DFT results

Q: What does r²SCAN+rVV10 give for a surface Si atom (bonded to 3 O, and to C of the adsorbate; 1.2 Å below the adsorbate-free surface's top heavy atom) beside reacted C2H4 (inserted into a surface Si-O bond) on dehydrated amorphous SiO2 with strained, exposed Si sites and 1.4 free OH/nm² (θ = 0.69 nm⁻²) (remark: one small patch, and a learned potential made the glass; the surface is metastable, as it has a lower form; other products may be lower)?
A: The shortest Si–O bond is 1.64 Å, the largest bonded Si–O distance is 1.67 Å and the substrate–adsorbate bond distance d(Si–C) is 1.85 Å.